Computed values

crystal & symmetry & system & method & remark & result \\
\hline
hydroxyl-terminated bixbyite In$_{2}$O$_{3}$(111) with 3.4 bridging OH groups per square nanometer & - & O atom (in C9H21O3Ti; bonded to C and Ti) of the adsorbed product of the step O-H* + Ti(OiPr)4 → O-Ti(OiPr)3* + iPrOH, coverage 0.56 per nm² & r²SCAN+rVV10 & the product may have lower forms & d(O–C) 1.42 Å; d(O–Ti) 1.80 Å; z coordinate relative to the highest non-hydrogen atom of the slab without adsorbate 3.1 Å \\
Si$_{2}$N$_{2}$O/Si(001) interface & - & N vacancy (charge +1; 4.6 Å into the amorphous Si2N2O from the interface; nearest its centre are N at 1.5 Å, Si at 1.7 Å and Si at 1.9 Å) in a stack & PBEsol on HSE06 geometries & atoms' shifts narrowly missed their lab check; one small model of the interface & defect-induced N 1s core-level binding energy shift (initial-state approximation, single atom at 2.8 Å from the defect centre, lower-valued of 2 groups there) 0.37 eV; initial-state ΔBE(N 1s) due to the defect (single atom, higher ΔBE of 2 site types 2.8 Å from defect center) 0.54 eV; initial-state N 1s XPS shift produced by the defect at a single atomic site 2.9 Å from its center 0.85 eV; initial-state Si 2p XPS shift produced by the defect at a single atomic site 3.0 Å from its center 0.15 eV; initial-state O 1s XPS shift produced by the defect at a single atomic site 3.0 Å from its center 0.36 eV; initial-state N 1s XPS shift produced by the defect at a single atomic site 3.2 Å from its center 0.68 eV \\
Si3N4 on the polar faces of Al0.25Ga0.75N & - & N dangling bond (backed by three Ga) (charge -1; 1.0 Å into the Al0.25Ga0.75N from the interface at the N face (000-1) of Al0.25Ga0.75N; nearest its centre are N at 0.0 Å, Ga at 1.8 Å and Ga at 1.8 Å) in a stack & PBEsol on HSE06 geometries & atoms' shifts narrowly missed their lab check; one small model of the interface & initial-state N 1s XPS shift produced by the defect at a single atomic site 0.0 Å from its center -1.83 eV; initial-state contribution to the defect-induced Ga 2p binding-energy shift ΔE$_{B}$, averaged over 2 atoms at a distance of 1.8 Å from the defect center -0.86 eV; initial-state Ga 2p XPS shift produced by the defect at a single atomic site 1.9 Å from its center -0.83 eV; initial-state Ga 2p XPS shift produced by the defect at a single atomic site 3.0 Å from its center -0.49 eV; initial-state N 1s XPS shift produced by the defect at a single atomic site 3.0 Å from its center -0.57 eV; average initial-state N 1s BE shift due to the defect for the 2 atoms in the lower-valued of 2 groups 3.1 Å from its center -0.58 eV \\
α-cristobalite SiO$_{2}$(101) with a single-silanol density of 4.9 × 10^14 cm⁻² & - & etch step (*O)2(*S)SiF + HF(g) + NH3(g) → (*O)(*S)SiF2 + *OH + NH3(g) (HF breaking the Si-O back bond, with NH3 as the proton's relay; S in place of one of the site's O neighbours), 1.63 nm² cell & r²SCAN+rVV10 & this method missed its lab check on barriers; a higher saddle may lie on the way; the product is barely a minimum; the saddle covers only a later part of the step; the saddle covers only part of the step & activation energy of the reverse reaction, measured from the adsorbed products 0.01 eV \\
rutile titanium dioxide & - & point defect $\mathrm{Ta_{Ti}}$, charge 0, spin 1/2, about C2v symmetry, nucleus: Ti with 6 O at 1.93 to 2.00 Å, 3.56 Å from the atom with the most spin, mean of 2 alike & r²SCAN on HSE06 geometries & not checked against measurements; the defect's images may have set the spin's place & ⁴⁷Ti quadrupolar coupling constant -13.5 MHz \\
the gas-phase oxygen transfer IrH(PF3)3 + N2O → IrH(O)(PF3)3 + N2 & - & - & ωB97X-D3(BJ) & a species has a lower, rearranged form; a species is a high-lying triplet, not what would really form & ΔS of reaction at 1 bar and 298 K 1.8 J/(mol K); ΣZPE(products) − ΣZPE(reactants) -9.6 kJ/mol \\
β-Ga2O3 & C2/m & S on O's site next to a vacancy of Ga, on the Ga site with 4 O neighbours at a mean 1.84 Å and the O site with 3 Ga neighbours at a mean 1.91 Å, net spin 1 μB at charge -2 and 0 μB at charge -3 & r2SCAN & one charge is never the lowest (negative U); such values missed their lab check & E$_{rel}$ (q = -2, from the q = -3 geometry) 0.89 eV; electron–phonon coupling strength (Huang–Rhys factor) in charge state -2, from the geometry of charge state -3 24; effective phonon energy ħΩ in charge state -2, along the -2/-3 configuration coordinate 30 meV; E$_{rel}$ (q = -3, from the q = -2 geometry) 0.93 eV; electron–phonon coupling strength (Huang–Rhys factor) in charge state -3, from the geometry of charge state -2 25; effective phonon energy ħΩ in charge state -3, along the -2/-3 configuration coordinate 30 meV \\
amorphous In-Ga-Zn-O (In:Ga:Zn = 5:1:6) & - & In atom (bonded to 6 O; 2.69 Å from the defect) at interstitial H (charge -1; as a hydroxyl; nearest metals Zn at 2.6 Å, In at 2.7 Å, Ga at 2.8 Å, In at 2.9 Å and In at 2.9 Å) & r2SCAN & such values missed their lab check, which had only other elements; a learned potential made the glass; it may ionize in a larger cell; metals trap two of the electrons, and in HSE06 such forms are almost never as stable as charge +1 & QCC C_Q for In-115 -115 MHz; electric-field-gradient (EFG) asymmetry η 0.84 \\
zinc-blende indium phosphide & - & $\mathrm{P_{In}}$–$\mathrm{P_{In}}$ complex, charge -2, atom: P with 3 In at 2.52 to 2.53 Å, 2.2 Å from the defect & r²SCAN ΔSCF & such values missed their lab check, which had only other elements; one k-point can split like atoms by about 0.3 eV & P 2p binding energy shift with respect to the pristine bulk -0.98 eV; P 2p BE shift due to initial-state effects, relative to the perfect lattice -0.95 eV; final-state term of the P 2p CLS (referenced to the defect-free bulk) -0.03 eV \\
amorphous In-Ga oxide (In:Ga = 1:1) & - & Ga atom (bonded to 4 O; to 5 O without the defect; 2.28 Å from the defect) at interstitial H (charge -1; as a hydroxyl; nearest metals Ga at 2.3 Å, Ga at 2.6 Å, In at 2.6 Å, Ga at 2.6 Å and In at 2.7 Å) & r2SCAN & such values missed their lab check; a learned potential made the glass; metals trap two of the electrons, and in HSE06 such forms are almost never as stable as charge +1; includes a lasting rearrangement of the glass & gallium-71 quadrupolar coupling C_Q 26.9 MHz; electric-field-gradient (EFG) asymmetry η 0.41 \\
gas-phase oxygen transfer Ir(hfac)(CO)2 + N2O → IrO(hfac)(CO)2 + N2 & - & hfac: hexafluoroacetylacetonate & ωB97X-D3(BJ) & - & Ir–O internuclear separation for the new bond in the first-listed product 1.77 Å; BO_Mayer(Ir–O) of the new bond in product 1 1.70; Ir Hirshfeld charge (first product) 0.33 e \\
reaction W(C6H6)* → W(cyclo[CCHCHCHCHCH])* + H* on W(110) & - & - & harmonic transition-state theory on RPBE//rev-vdW-DF2 & an adsorbate's ring lies on the surface, and has nearly left its metal & log10 of the forward rate coefficient in s⁻¹ at 200 °C 5.3; log10 of the forward rate coefficient in s⁻¹ at 300 °C 6.8; log10 of the forward rate coefficient in s⁻¹ at 400 °C 7.8; base-10 logarithm of the per-site reverse rate constant in s⁻¹ at 300 °C and unit coverages 1.1 \\